Relaxed structures from a DFT study of interstitial H near the interface of amorphous Al2O3 on monolayer MoS2

They can include metastable forms and reference structures, such as a clean host or a free molecule. Learned potentials proposed many of the starting structures, and made any amorphous part.

A periodic cell (Al60H9Mo16O94S32, net moment 1 μB), relaxed in r2SCAN+rVV10:
211
Lattice="12.6898 0 0 0 10.9897 0 0 0 19.6064" pbc="T T T"
S 3.761 1.468 1.525
S 6.935 1.465 1.531
S 10.106 1.464 1.535
S 5.348 4.208 1.526
S 8.522 4.205 1.532
S 11.704 4.206 1.534
S 0.595 6.957 1.502
S 3.774 6.953 1.508
S 6.934 6.956 1.524
S 10.099 6.964 1.522
S 2.188 9.704 1.524
S 5.353 9.707 1.524
S 8.52 9.708 1.528
S 11.663 9.705 1.539
S 0.565 1.471 1.611
S 2.175 4.21 1.552
Mo 2.183 0.547 3.088
Mo 8.518 0.548 3.09
Mo 11.676 0.537 3.108
Mo 5.346 0.55 3.083
Mo 0.59 3.316 3.124
Mo 3.765 3.297 3.093
Mo 6.933 3.296 3.089
Mo 10.113 3.304 3.084
Mo 5.348 6.038 3.078
Mo 8.521 6.038 3.078
Mo 11.695 6.046 3.065
Mo 2.183 6.053 3.069
Mo 0.579 8.785 3.061
Mo 3.776 8.777 3.073
Mo 6.937 8.792 3.08
Mo 10.098 8.79 3.094
S 3.766 1.459 4.639
S 6.929 1.464 4.646
S 10.1 1.471 4.649
S 2.189 4.243 4.648
S 5.349 4.212 4.647
S 8.523 4.212 4.647
S 11.687 4.243 4.632
S 0.593 6.963 4.622
S 3.767 6.955 4.636
S 6.933 6.958 4.632
S 10.109 6.954 4.632
S 2.173 9.675 4.596
S 5.349 9.704 4.637
S 8.515 9.706 4.649
S 11.695 9.688 4.646
S 0.589 1.46 4.659
H 1.887 10.602 6.564
H 8.239 7.007 6.736
H 3.275 2.373 7.263
H 9.261 2.533 7.307
O 2.297 2.666 7.278
O 11.339 3.617 7.332
O 2.29 10.921 7.383
O 11.646 6.661 7.649
O 10.54 9.221 7.575
O 8.475 6.94 7.673
O 12.352 0.702 7.832
O 4.734 2.07 7.757
O 0.738 8.964 7.833
O 9.522 1.875 7.961
O 6.627 4.593 8.017
O 1.063 5.401 8.046
Al 1.387 1.343 8.145
O 3.825 4.812 8.11
Al 11.992 4.984 8.112
Al 10.201 7.624 8.105
Al 11.976 9.944 8.202
Al 11.411 2.186 8.306
Al 0.772 7.213 8.278
O 2.716 7.623 8.295
Al 5.227 3.642 8.413
O 4.527 9.946 8.436
Al 2.147 4.058 8.456
Al 2.519 9.429 8.461
Al 7.098 6.117 8.615
O 5.586 7.172 8.582
Al 5.151 0.663 8.72
Al 3.924 6.442 8.767
O 0.525 2.796 9.035
O 6.81 1.178 9.168
Al 8.52 1.563 9.406
Al 5.5 8.768 9.373
O 2.357 1.153 9.619
O 11.544 4.927 9.848
O 10.059 7.317 9.798
O 0.223 7.394 9.977
O 11.975 9.967 9.986
O 9.356 0.199 10.138
O 10.967 2.079 10.075
O 5.202 3.411 10.202
O 2.552 3.784 10.158
O 6.86 9.439 10.207
O 2.136 9.706 10.216
O 7.576 6.237 10.317
O 4.832 0.585 10.525
O 3.663 6.193 10.521
Al 1.503 2.391 10.61
O 8.002 2.714 10.676
Al 11.483 6.541 10.7
Al 11.237 0.377 10.82
Al 6.188 1.984 10.898
Al 11.604 3.512 10.878
O 4.635 8.606 10.895
Al 0.552 8.928 10.905
Al 3.075 0.208 10.952
Al 8.209 10.225 11.025
Al 3.945 4.474 11.11
Al 8.891 7.257 11.25
O 0.239 0.911 11.374
Al 3.403 7.59 11.637
O 9.166 8.943 11.711
Al 5.581 10.04 11.737
O 0.41 3.283 11.823
Al 6.832 5.698 11.826
O 7.028 0.273 11.98
O 10.218 6.369 11.981
O 2.575 1.712 12.139
Al 8.772 3.242 12.143
O 1.743 7.99 12.125
O 10.448 3.756 12.199
O 5.315 5.011 12.277
O 12.531 5.761 12.25
O 12.023 8.486 12.308
O 3.843 10.391 12.417
O 10.626 10.931 12.474
O 2.852 4.405 12.636
O 5.881 2.385 12.657
O 7.668 6.957 12.724
O 7.731 4.466 12.819
Al 0.729 1.573 12.931
Al 10.474 9.204 12.981
Al 0.945 4.463 13.114
Al 0.458 7.219 13.123
O 8.782 1.883 13.231
Al 10.914 5.241 13.178
O 6.121 9.142 13.2
O 3.983 7.162 13.319
Al 3.175 2.765 13.608
Al 10.261 1.096 13.727
Al 7.048 1.349 13.655
Al 6.085 3.932 13.738
O 1.35 0.072 13.825
Al 3.089 10.884 13.869
Al 3.357 5.63 14.031
O 11.94 1.605 14.082
O 1.432 2.896 14.124
O 1.553 5.895 14.131
Al 8.023 6.038 14.213
Al 4.833 8.464 14.163
O 12.113 4.399 14.34
O 9.21 8.956 14.299
O 9.745 5.693 14.393
O 4.316 3.947 14.496
O 12.121 7.105 14.639
O 3.713 1.348 14.651
Al 7.391 9.272 14.711
O 6.848 0.033 14.828
O 11.624 9.73 14.843
O 6.872 2.725 14.873
O 6.504 5.376 14.865
O 3.549 9.528 14.918
Al 0.158 10.949 15.103
O 9.746 0.457 15.23
Al 12.495 2.861 15.412
O 5.937 8.33 15.502
Al 0.03 5.634 15.699
O 3.588 5.906 15.847
Al 10.019 6.763 15.846
O 8.258 6.794 15.93
Al 12.413 8.347 15.928
Al 9.888 9.714 15.906
O 1.012 9.636 16.23
O 0.43 1.297 16.255
Al 4.415 4.391 16.263
Al 4.048 1.485 16.406
O 10.801 2.765 16.416
O 8.133 9.71 16.435
O 0.664 4.108 16.484
Al 2.765 9.555 16.488
Al 7.04 2.853 16.638
O 0.901 7.019 16.642
O 10.726 8.225 16.592
Al 6.991 0.106 16.673
Al 9.83 1.322 16.732
Al 7.038 5.627 16.69
O 11.06 5.568 16.658
O 3.346 3.067 16.835
O 5.696 1.408 16.923
O 8.337 4.26 16.932
O 5.894 4.162 17.09
Al 2.575 6.652 17.139
O 2.952 0.235 17.161
O 8.139 1.496 17.184
Al 10.093 4.202 17.213
Al 5.477 8.16 17.19
O 3.541 8.202 17.332
O 10.519 10.862 17.47
Al 1.951 3.848 17.628
Al 1.305 0.8 17.668
O 5.855 9.872 17.703
O 6.146 6.719 17.758
H 11.246 10.746 18.097
O 2.544 5.33 18.252
H 5.278 10.332 18.32
O 1.49 2.371 18.553
H 0.515 9.848 18.749
H 10.284 3.949 18.826
O 0.434 10.802 18.789
H 0.995 2.383 19.389

A periodic cell (Al60H9Mo16O94S32, charge +1), relaxed in r2SCAN+rVV10:
211
Lattice="12.6898 0 0 0 10.9897 0 0 0 19.6064" pbc="T T T"
S 3.561 1.682 1.527
S 6.727 1.679 1.521
S 9.9 1.678 1.528
S 5.137 4.424 1.523
S 8.313 4.426 1.514
S 11.496 4.427 1.519
S 0.389 7.175 1.504
S 3.566 7.165 1.518
S 6.725 7.175 1.527
S 9.893 7.185 1.517
S 1.988 9.915 1.536
S 5.149 9.919 1.525
S 8.311 9.921 1.525
S 11.456 9.922 1.54
S 0.359 1.693 1.598
S 1.961 4.423 1.551
Mo 1.978 0.769 3.087
Mo 5.144 0.763 3.082
Mo 8.309 0.762 3.081
Mo 11.474 0.756 3.102
Mo 0.378 3.531 3.119
Mo 3.558 3.51 3.092
Mo 6.726 3.511 3.08
Mo 9.904 3.522 3.076
Mo 1.973 6.264 3.076
Mo 5.143 6.25 3.085
Mo 8.314 6.258 3.074
Mo 11.489 6.266 3.062
Mo 0.369 9 3.068
Mo 3.572 8.99 3.08
Mo 6.733 9.006 3.086
Mo 9.892 9.009 3.093
S 3.563 1.673 4.638
S 6.726 1.681 4.643
S 9.891 1.692 4.634
S 5.146 4.42 4.647
S 8.315 4.427 4.636
S 11.473 4.463 4.63
S 0.382 7.176 4.629
S 3.559 7.166 4.644
S 6.731 7.17 4.641
S 9.904 7.172 4.631
S 1.963 9.899 4.598
S 5.145 9.921 4.643
S 11.487 9.912 4.65
S 0.382 1.68 4.66
S 1.977 4.446 4.656
S 8.31 9.926 4.652
H 1.963 10.642 6.596
H 8.355 6.989 6.769
H 9.008 1.925 7.034
H 3.21 2.323 7.318
O 11.399 3.507 7.328
O 2.241 2.634 7.37
O 2.284 10.908 7.471
O 11.663 6.579 7.698
O 8.532 6.894 7.716
O 10.556 9.146 7.664
O 12.348 0.645 7.832
O 9.434 1.627 7.844
O 4.72 2.039 7.789
O 0.763 8.895 7.865
O 6.654 4.554 8.001
Al 11.218 2.015 8.137
O 3.865 4.789 8.111
Al 12.016 4.888 8.122
O 1.085 5.341 8.065
Al 1.338 1.315 8.244
Al 10.243 7.549 8.191
Al 12.007 9.873 8.219
Al 0.784 7.142 8.301
O 2.74 7.572 8.326
Al 5.26 3.607 8.4
O 4.551 9.89 8.445
Al 2.212 4.059 8.479
Al 2.532 9.376 8.472
Al 7.135 6.072 8.595
O 5.629 7.134 8.587
Al 5.163 0.609 8.697
Al 3.971 6.415 8.769
O 6.834 1.073 9.133
O 0.515 2.77 9.24
Al 8.555 1.404 9.393
Al 5.539 8.725 9.375
O 2.369 1.104 9.682
O 10.86 1.934 9.904
O 11.591 4.828 9.862
O 10.126 7.218 9.903
O 0.26 7.309 10.014
O 12.033 9.907 10.009
O 9.374 0.039 10.164
O 5.279 3.406 10.206
O 2.652 3.772 10.171
O 6.902 9.347 10.247
O 2.179 9.648 10.248
O 7.619 6.187 10.301
O 4.875 0.547 10.518
O 3.73 6.167 10.537
O 8.031 2.575 10.634
Al 1.648 2.398 10.664
Al 11.821 3.252 10.652
Al 11.214 0.293 10.802
Al 11.55 6.399 10.753
Al 6.216 1.931 10.854
O 4.675 8.569 10.907
Al 0.591 8.855 10.902
Al 3.145 0.137 10.958
Al 4.016 4.459 11.118
Al 8.248 10.099 11.082
Al 8.95 7.141 11.304
O 0.129 0.952 11.396
Al 3.439 7.564 11.646
Al 6.85 5.611 11.766
O 9.177 8.829 11.841
Al 5.652 9.949 11.754
O 0.522 3.259 11.853
O 7.084 0.169 12.01
Al 8.871 3.124 12.046
O 10.592 3.518 12.025
O 10.244 6.219 12.12
O 2.625 1.673 12.16
O 1.78 7.94 12.155
O 5.341 4.967 12.313
O 12.587 5.714 12.275
O 12.064 8.431 12.319
O 3.93 10.345 12.441
O 10.647 10.837 12.505
O 5.899 2.281 12.635
O 7.741 4.326 12.675
O 2.901 4.394 12.664
O 7.745 6.805 12.726
Al 0.756 1.554 12.914
Al 10.555 9.118 13.002
Al 1.029 4.447 13.102
Al 10.976 4.922 13.084
Al 0.474 7.197 13.14
O 8.846 1.814 13.198
O 6.236 9.031 13.209
O 4.031 7.142 13.336
Al 7.122 1.239 13.603
Al 3.225 2.717 13.63
Al 10.343 1.062 13.713
Al 6.109 3.822 13.677
O 1.417 0.041 13.793
Al 3.153 10.826 13.881
Al 3.415 5.607 14.036
O 12.018 1.571 14.11
Al 8.159 5.724 14.058
O 1.497 2.873 14.156
O 1.578 5.879 14.181
Al 4.928 8.412 14.183
O 12.193 4.361 14.337
O 9.655 4.754 14.325
O 4.375 3.885 14.516
O 9.501 8.649 14.467
O 3.737 1.299 14.677
O 12.141 7.197 14.682
Al 7.51 9.148 14.739
O 6.935 2.636 14.82
O 6.624 5.245 14.81
O 6.973 10.919 14.819
O 3.685 9.514 14.961
O 11.72 9.796 14.966
Al 0.285 10.973 15.121
O 9.773 0.463 15.225
Al 12.659 2.847 15.395
O 6.054 8.249 15.52
Al 0.144 5.684 15.657
O 8.514 6.566 15.692
Al 10.172 7.181 15.74
O 3.704 5.892 15.831
Al 10.079 4.391 16.005
Al 12.569 8.407 16.026
Al 10.074 9.828 16.036
O 1.176 9.651 16.211
O 0.544 1.317 16.279
O 10.829 2.833 16.286
Al 4.455 4.349 16.288
Al 4.04 1.423 16.424
O 11.086 5.736 16.398
O 8.282 9.619 16.427
O 0.725 4.142 16.494
Al 7.1 5.616 16.538
Al 2.898 9.537 16.537
Al 6.87 2.619 16.554
O 1.024 7.032 16.641
Al 9.855 1.412 16.692
Al 7.096 10.968 16.659
O 10.918 8.372 16.794
O 5.705 1.267 16.873
O 3.405 3.023 16.86
O 6.01 4.094 17.025
O 8.529 4.312 17
O 8.146 1.498 17.147
Al 2.69 6.635 17.136
Al 5.586 8.102 17.213
O 3.011 0.202 17.252
O 3.68 8.163 17.351
O 10.551 0.021 17.509
Al 1.358 0.792 17.724
Al 2.005 3.834 17.652
O 6.335 6.662 17.685
O 6.003 9.792 17.733
H 8.642 4.202 17.956
H 11.329 10.875 18.088
O 2.709 5.291 18.209
H 5.51 10.219 18.445
O 1.543 2.375 18.582
O 0.296 10.831 18.679
H 0.534 10.047 19.175
H 1.031 2.386 19.415

A periodic cell (Al60H9Mo16O94S32, charge -1), relaxed in r2SCAN+rVV10:
211
Lattice="12.6898 0 0 0 10.9897 0 0 0 19.6064" pbc="T T T"
S 3.934 1.418 1.524
S 7.117 1.42 1.547
S 2.347 4.162 1.543
S 5.528 4.16 1.53
S 8.702 4.165 1.546
S 11.869 4.168 1.542
S 0.757 6.914 1.514
S 3.948 6.906 1.509
S 7.117 6.91 1.533
S 2.355 9.656 1.519
S 5.53 9.662 1.527
S 8.702 9.669 1.549
S 0.733 1.416 1.609
S 10.273 1.425 1.579
S 10.284 6.924 1.557
S 11.834 9.662 1.557
Mo 2.357 0.497 3.087
Mo 5.52 0.504 3.09
Mo 8.688 0.504 3.122
Mo 11.85 0.493 3.128
Mo 3.938 3.248 3.091
Mo 0.767 3.267 3.12
Mo 7.109 3.251 3.103
Mo 10.287 3.26 3.117
Mo 2.356 6.006 3.071
Mo 5.522 5.991 3.085
Mo 8.7 5.997 3.098
Mo 11.873 6.006 3.095
Mo 0.755 8.743 3.072
Mo 3.947 8.733 3.074
Mo 7.112 8.748 3.09
Mo 10.274 8.746 3.123
S 3.933 1.412 4.642
S 2.364 4.197 4.646
S 0.776 6.922 4.641
S 3.938 6.909 4.639
S 7.103 6.914 4.642
S 2.352 9.63 4.605
S 5.518 9.658 4.644
S 0.767 1.417 4.663
S 7.092 1.421 4.667
S 10.277 1.426 4.682
S 5.516 4.165 4.653
S 8.693 4.169 4.67
S 11.879 4.193 4.65
S 10.281 6.91 4.664
S 11.876 9.646 4.67
S 8.681 9.658 4.676
H 1.89 10.647 6.511
H 8.222 7.021 6.773
H 9.174 2.484 7.246
H 3.226 2.38 7.25
O 2.247 2.674 7.268
O 11.261 3.632 7.34
O 2.238 10.938 7.364
O 10.484 9.202 7.61
O 4.685 2.095 7.748
O 11.611 6.659 7.652
O 8.45 6.946 7.713
O 12.298 0.705 7.8
O 0.691 8.964 7.812
O 9.455 1.842 7.907
O 6.607 4.607 8.039
O 1.024 5.398 8.02
Al 1.325 1.354 8.123
O 3.797 4.826 8.081
Al 11.95 4.981 8.119
Al 0.722 7.209 8.246
Al 10.176 7.607 8.153
Al 11.928 9.943 8.178
Al 11.328 2.172 8.256
O 2.677 7.631 8.252
Al 5.197 3.659 8.399
Al 2.122 4.074 8.424
Al 2.462 9.432 8.415
O 4.489 9.96 8.384
Al 7.064 6.134 8.635
O 5.55 7.182 8.557
Al 5.104 0.673 8.683
Al 3.885 6.457 8.732
O 0.467 2.804 9.032
O 6.762 1.183 9.128
Al 5.454 8.785 9.324
Al 8.479 1.535 9.372
O 2.309 1.158 9.589
O 10.047 7.245 9.846
O 11.519 4.933 9.855
O 10.9 2.057 10.017
O 0.2 7.379 9.951
O 11.938 9.969 9.963
O 9.313 0.169 10.097
O 2.528 3.79 10.12
O 5.178 3.437 10.19
O 6.8 9.464 10.175
O 2.095 9.71 10.172
O 7.512 6.289 10.347
O 4.785 0.585 10.491
O 3.609 6.208 10.486
Al 1.479 2.404 10.58
O 7.979 2.643 10.673
Al 11.186 0.377 10.792
Al 11.595 3.473 10.81
Al 11.484 6.533 10.764
O 4.579 8.625 10.838
Al 3.025 0.207 10.915
Al 6.151 1.993 10.869
Al 0.513 8.919 10.859
Al 8.164 10.216 10.997
Al 3.911 4.492 11.081
O 0.178 0.925 11.336
Al 8.872 7.226 11.273
Al 3.347 7.618 11.588
O 9.13 8.927 11.649
Al 5.527 10.058 11.676
O 0.387 3.285 11.801
Al 6.785 5.714 11.856
O 6.986 0.278 11.954
O 2.529 1.71 12.102
Al 8.744 3.195 12.141
O 10.425 3.701 12.12
O 10.175 6.371 12.102
O 1.694 8.022 12.091
O 12.494 5.745 12.221
O 11.962 8.433 12.217
O 5.234 5.073 12.285
O 3.793 10.389 12.383
O 10.558 10.941 12.453
O 5.775 2.369 12.622
O 2.826 4.377 12.591
O 7.601 4.375 12.68
O 7.702 6.915 12.783
Al 0.689 1.589 12.883
Al 10.454 9.196 12.916
Al 0.928 4.481 13.081
Al 0.436 7.204 13.1
O 6.067 9.143 13.133
Al 10.848 5.137 13.171
O 8.745 1.857 13.29
O 3.939 7.198 13.261
Al 6.965 1.355 13.617
Al 3.149 2.772 13.568
Al 6.041 3.945 13.702
O 1.297 0.087 13.771
Al 10.228 1.063 13.773
Al 3.032 10.893 13.829
O 11.907 1.605 14.022
Al 3.352 5.643 13.96
O 1.562 5.926 14.024
O 1.394 2.908 14.101
Al 4.768 8.493 14.111
O 9.088 9.035 14.162
O 12.084 4.422 14.324
Al 8.093 6.039 14.277
O 9.53 4.983 14.363
O 4.277 3.969 14.476
O 3.668 1.355 14.604
O 12.096 7.107 14.587
Al 7.298 9.293 14.607
O 11.542 9.681 14.684
O 6.797 0.039 14.786
O 6.78 2.72 14.825
O 6.531 5.395 14.83
O 3.509 9.554 14.89
Al 0.078 10.93 15.024
O 9.908 0.441 15.387
Al 12.463 2.859 15.362
O 5.901 8.328 15.431
Al 12.556 5.674 15.724
Al 9.778 9.659 15.698
O 3.544 5.944 15.78
Al 12.339 8.346 15.858
Al 9.793 4.415 16.034
O 8.39 6.701 15.959
O 10.674 2.885 16.149
O 0.941 9.61 16.056
O 0.31 1.272 16.224
Al 4.298 4.408 16.255
Al 3.969 1.484 16.363
Al 2.664 9.569 16.446
O 8.108 9.687 16.38
O 0.557 4.132 16.466
Al 6.95 0.086 16.622
Al 6.924 2.823 16.588
O 10.905 5.677 16.623
O 0.803 7.013 16.633
Al 6.96 5.586 16.652
O 10.723 8.468 16.702
Al 9.804 1.471 16.806
O 3.243 3.06 16.775
O 8.229 4.197 16.816
O 5.62 1.388 16.878
O 5.793 4.154 17.048
O 2.857 0.251 17.094
O 8.06 1.487 17.106
Al 2.5 6.667 17.067
Al 9.765 7.013 17.071
Al 5.4 8.157 17.115
O 3.472 8.213 17.262
Al 1.215 0.812 17.649
Al 1.861 3.857 17.587
O 5.811 9.858 17.639
O 6.091 6.724 17.667
O 10.625 0.595 18.069
O 2.535 5.324 18.155
H 5.242 10.322 18.261
O 1.409 2.395 18.512
H 9.239 6.908 18.564
O 0.595 10.64 18.738
H 12.319 10.608 18.668
H 10.071 0.318 18.803
H 0.988 2.374 19.388

A periodic cell (Al60H9Mo16O94S32, charge -1), relaxed in r2SCAN+rVV10:
211
Lattice="12.6898 0 0 0 10.9897 0 0 0 19.6064" pbc="T T T"
S 3.759 1.536 1.512
S 6.933 1.536 1.518
S 10.101 1.535 1.522
S 2.167 4.272 1.539
S 5.346 4.273 1.515
S 8.515 4.277 1.518
S 11.708 4.279 1.522
S 0.587 7.024 1.49
S 3.771 7.017 1.497
S 6.934 7.022 1.516
S 10.094 7.033 1.513
S 2.185 9.771 1.509
S 5.352 9.774 1.511
S 8.517 9.778 1.518
S 11.653 9.775 1.53
S 0.559 1.546 1.597
Mo 0.573 8.854 3.049
Mo 2.18 0.616 3.073
Mo 5.345 0.617 3.071
Mo 8.514 0.618 3.081
Mo 11.672 0.609 3.096
Mo 0.587 3.385 3.119
Mo 3.761 3.363 3.083
Mo 6.931 3.363 3.083
Mo 10.11 3.373 3.073
Mo 2.178 6.118 3.059
Mo 5.345 6.103 3.071
Mo 8.518 6.106 3.074
Mo 11.693 6.118 3.059
Mo 3.773 8.844 3.06
Mo 6.936 8.861 3.073
Mo 10.094 8.86 3.088
S 3.762 1.523 4.627
S 6.925 1.53 4.639
S 10.096 1.542 4.64
S 2.186 4.31 4.644
S 5.344 4.277 4.641
S 8.522 4.277 4.64
S 11.683 4.315 4.626
S 0.59 7.033 4.616
S 3.761 7.022 4.626
S 6.929 7.026 4.627
S 10.106 7.024 4.628
S 2.167 9.744 4.58
S 5.344 9.772 4.628
S 8.511 9.777 4.645
S 11.693 9.762 4.639
S 0.585 1.526 4.652
H 1.964 10.618 6.521
H 8.237 7 6.717
H 3.269 2.364 7.243
H 9.258 2.477 7.267
O 2.292 2.657 7.266
O 11.329 3.603 7.325
O 2.299 10.915 7.38
O 11.644 6.65 7.639
O 10.535 9.211 7.568
O 4.732 2.059 7.744
O 8.471 6.93 7.655
O 12.35 0.69 7.824
O 0.735 8.953 7.822
O 9.522 1.847 7.947
O 6.625 4.58 8.008
O 1.058 5.388 8.033
Al 1.383 1.332 8.127
O 3.823 4.801 8.095
Al 11.986 4.97 8.095
Al 10.197 7.615 8.087
Al 11.971 9.931 8.185
Al 11.405 2.172 8.292
Al 0.763 7.2 8.258
O 2.713 7.611 8.279
Al 5.224 3.63 8.396
Al 2.144 4.048 8.439
Al 2.508 9.415 8.442
O 4.536 9.932 8.415
Al 7.099 6.106 8.596
O 5.585 7.16 8.565
Al 5.149 0.649 8.698
Al 3.922 6.432 8.746
O 0.521 2.785 9.022
O 6.809 1.161 9.15
Al 8.518 1.545 9.389
Al 5.504 8.757 9.353
O 2.352 1.143 9.604
O 11.541 4.916 9.832
O 10.055 7.304 9.781
O 0.221 7.38 9.961
O 11.975 9.955 9.972
O 9.354 0.184 10.126
O 10.962 2.067 10.062
O 2.551 3.772 10.139
O 5.2 3.396 10.184
O 6.865 9.421 10.191
O 2.135 9.694 10.198
O 7.575 6.227 10.298
O 4.83 0.571 10.504
O 3.661 6.182 10.502
Al 1.5 2.38 10.593
O 8 2.7 10.656
Al 11.48 6.529 10.682
Al 11.237 0.364 10.804
Al 3.073 0.197 10.931
Al 6.186 1.968 10.879
Al 11.603 3.501 10.861
O 4.634 8.595 10.873
Al 0.549 8.914 10.887
Al 8.211 10.21 11.014
Al 3.945 4.462 11.089
Al 8.891 7.248 11.235
O 0.238 0.902 11.356
Al 3.402 7.581 11.614
O 9.172 8.932 11.7
Al 5.579 10.027 11.719
O 0.409 3.273 11.806
Al 6.832 5.685 11.807
O 7.024 0.262 11.958
O 10.216 6.354 11.962
O 2.575 1.7 12.121
Al 8.77 3.229 12.123
O 1.743 7.98 12.104
O 10.446 3.745 12.184
O 12.528 5.747 12.229
O 5.312 5.002 12.256
O 12.024 8.471 12.291
O 3.84 10.379 12.396
O 10.625 10.92 12.456
O 5.875 2.373 12.636
O 2.854 4.388 12.613
O 7.667 6.944 12.703
O 7.728 4.451 12.794
Al 0.727 1.565 12.913
Al 10.481 9.195 12.982
Al 0.943 4.453 13.098
Al 0.462 7.202 13.105
O 8.776 1.869 13.209
Al 10.911 5.234 13.163
O 6.118 9.13 13.178
O 3.985 7.153 13.293
Al 7.041 1.339 13.641
Al 3.174 2.754 13.589
Al 10.256 1.086 13.707
Al 6.084 3.921 13.72
O 1.347 0.062 13.802
Al 3.085 10.874 13.847
Al 3.362 5.618 14.002
O 11.936 1.595 14.054
O 1.431 2.886 14.103
O 1.562 5.89 14.092
Al 4.831 8.455 14.141
Al 8.018 6.036 14.198
O 12.111 4.389 14.321
O 9.197 8.947 14.282
O 9.74 5.688 14.374
O 4.313 3.936 14.476
O 3.711 1.336 14.63
O 12.121 7.083 14.616
Al 7.386 9.269 14.706
O 6.831 0.027 14.807
O 6.498 5.367 14.837
O 11.617 9.708 14.802
O 6.867 2.716 14.85
O 3.543 9.516 14.892
Al 0.151 10.928 15.076
O 9.741 0.438 15.204
Al 12.473 2.846 15.394
O 5.927 8.323 15.482
Al 0 5.614 15.699
O 3.586 5.9 15.814
Al 10 6.737 15.845
O 8.243 6.785 15.91
Al 12.403 8.329 15.9
Al 9.863 9.699 15.897
O 0.418 1.278 16.228
Al 4.4 4.382 16.247
O 1.005 9.613 16.188
Al 4.046 1.471 16.387
O 10.787 2.754 16.356
O 8.119 9.696 16.424
O 0.651 4.089 16.466
Al 2.755 9.542 16.462
Al 7.041 2.848 16.615
O 11.044 5.547 16.649
O 0.888 6.999 16.624
O 10.716 8.209 16.564
Al 6.988 0.094 16.652
Al 9.828 1.311 16.704
Al 7.03 5.61 16.67
O 3.334 3.051 16.805
O 5.692 1.397 16.905
O 8.326 4.251 16.907
O 2.938 0.222 17.132
O 5.882 4.149 17.063
Al 2.568 6.639 17.107
O 8.137 1.486 17.154
Al 10.085 4.167 17.227
Al 5.47 8.148 17.171
O 3.528 8.189 17.304
O 10.518 10.847 17.438
Al 1.294 0.792 17.644
Al 1.942 3.831 17.607
O 6.128 6.7 17.729
O 5.836 9.859 17.681
H 11.245 10.725 18.065
O 2.554 5.311 18.21
H 5.286 10.307 18.332
O 1.485 2.358 18.527
O 0.403 10.799 18.746
H 10.295 3.841 18.785
H 0.548 9.855 18.822
H 1.023 2.35 19.386
